Computed values

Crystal	Theory	Remark	Segregation energy, E_seg, with respect to the most stable bulk site in Rh (negative for attraction) [eV]
Zn transport along the Σ9 (221) symmetric [1-10]-tilt grain boundary in face-centered cubic Rh	r²SCAN	this method missed its lab check	-0.10